Computed values

CdCl₃FeO [No. 10], transition: Néel
functional: r2SCAN+U fit to orders, mean field
MFA antiferromagnetic transition temperature T_N by energy-mapping analysis: 1359 K